DFT results

Ga3InN2As2 (No. 6), selenium-on-arsenic substitution (Se_{As}) (next to 3 Ga and 1 In), 1 in 8; DFT (r2SCAN); energy of substitution -0.5 eV
Ti3Sc (No. 194), hafnium-on-scandium substitution (Hf_{Sc}), 1 in 6; OFR2 (remark: doubtful: it includes the strain energy of another functional's geometry); energy of substitution -0.2 eV
stannite-type SnHgCu2Se4, iron-on-tin substitution (Fe_{Sn}), 1 in 4; DFT (PBEsol); energy of substitution 0.9 eV
GaIn6PAs6 (No. 44), magnesium-on-indium substitution (Mg_{In}) (site 4 of 6), 1 in 12; DFT-LDA (remark: doubtful: it includes the strain energy of another functional's geometry); energy of substitution 0.2 eV
SnZr6Mg (No. 187), scandium-on-zirconium substitution (Sc_{Zr}) (site 1 of 2), 1 in 18; N12 (remark: doubtful: it includes the strain energy of another functional's geometry); energy of substitution 0.1 eV
Cu6PdPt5 (No. 10), cobalt-on-platinum substitution (Co_{Pt}) (next to 8 Cu and 4 Pt), 1 in 10; DFT (PBEsol); energy of substitution 0.7 eV
HfZrS2Se2 (P2/m), P substituting for Se (next to 3 Zr), 1 in 8; rVV10 (remark: doubtful); energy of substitution 1.8 eV
PtFe4Mo (No. 216), manganese-on-molybdenum substitution (Mn_{Mo}), 1 in 4; SevenNet-0 (machine-learned potential); energy of substitution 1.2 eV
Pt2AgSe4 (P2/m), Br substituting for Se (next to 1 Ag and 3 Pt), 1 in 16; MACE-MPA-0 (machine-learned potential); energy of substitution 0.5 eV
silicon (No. 206), substitutional molybdenum atom (Mo_{Si}), 1 in 64; r²SCAN+rVV10; energy of substitution 1.9 eV
Sn2Ru (No. 140), indium-on-tin substitution (In_{Sn}), 1 in 16; DFT (PBEsol); energy of substitution 0.3 eV
InSc5N6 (No. 10), aluminum-on-scandium substitution (Al_{Sc}) (site 3 of 3), 1 in 10; DFT (r2SCAN); energy of substitution 2.3 eV
ilmenite-type calcium stannate, niobium-on-tin substitution (Nb_{Sn}), 1 in 8; DFT (PBEsol) (remark: doubtful: the cell isn't fully relaxed); energy of substitution -2.1 eV
TiNbCo4Ag2 (P-4m2), Ta substituting for Nb, 1 in 4; DFT (PBEsol); energy of substitution -0.2 eV
Al4GaIr (No. 70), iron-on-iridium substitution (Fe_{Ir}), 1 in 4; optB86b-vdW (remark: doubtful: it includes the strain energy of another functional's geometry); energy of substitution 1.9 eV
CoNb2Si2 (No. 12), aluminum-on-cobalt substitution (Al_{Co}), 1 in 6; PET-OMat-S (machine-learned potential); energy of substitution 1.5 eV
MoVTi2C4 (No. 160), manganese-on-vanadium substitution (Mn_{V}), 1 in 4; DFT (PBEsol); energy of substitution 1.6 eV
fergusonite yttrium niobate (No. 15), hafnium-on-yttrium substitution (Hf_{Y}), 1 in 8; r²SCAN+D3(BJ) (remark: doubtful: it includes the strain energy of another functional's geometry); energy of substitution 2.1 eV
Cu4In3AlSe8 (P1), Hg substituting for In (site 1 of 3), 1 in 6; r²SCAN+SOC (remark: doubtful: it includes the strain energy of another functional's geometry); energy of substitution 1.2 eV
ordered Ta0.4Nb0.6Ru (No. 10), lead-on-tantalum substitution (Pb_{Ta}), 1 in 6; MACE-MPA-0 (machine-learned potential); energy of substitution 2.0 eV
Pd2Au2Al (I4/mmm), Sn substituting for Al, 1 in 5; hybrid DFT (HSE06); energy of substitution 1.4 eV
wurtz-kesterite ZnAg2SiS4, arsenic-on-sulfur substitution (As_{S}) (site 2 of 4), 1 in 16; DFT (r2SCAN); energy of substitution 2.0 eV
AlCu2Ti (No. 99), scandium-on-titanium substitution (Sc_{Ti}) (site 2 of 3), 1 in 12; DFT (PBEsol); energy of substitution 0.3 eV
NiCu2AsS4 (No. 121), cadmium-on-nickel substitution (Cd_{Ni}), 1 in 4; DFT (PBEsol); energy of substitution -0.2 eV
Cd6SSe2Te3 (Cm), Mg substituting for Cd (site 5 of 6), 1 in 18; PET-MAD-S 1.6 (machine-learned potential); energy of substitution -1.4 eV
Au3Cu2Ge (P4/mmm), Pb substituting for Ge, 1 in 4; DFT (PBEsol); energy of substitution 0.2 eV
Pd9Y2Te (No. 123), bismuth-on-yttrium substitution (Bi_{Y}), 1 in 4; PET-OMAD-S (machine-learned potential); energy of substitution 2.4 eV
IrZrP (No. 157), ruthenium-on-iridium substitution (Ru_{Ir}), 1 in 9; hybrid DFT (HSE06); energy of substitution -0.4 eV
yttrium hexaboride (No. 221), platinum-on-yttrium substitution (Pt_{Y}), 1 in 4; DFT (r2SCAN); energy of substitution 4.7 eV
B2 NiAl (Pm-3m), Sc substituting for Ni, 1 in 16; optB86b-vdW (remark: doubtful: it includes the strain energy of another functional's geometry); energy of substitution 2.3 eV
strontium stannate (No. 167), silicon-on-tin substitution (Si_{Sn}), 1 in 8; r²SCAN+rVV10; energy of substitution -2.2 eV
WHfSi (No. 62), ruthenium-on-hafnium substitution (Ru_{Hf}), 1 in 8; hybrid DFT (HSE06); energy of substitution 2.3 eV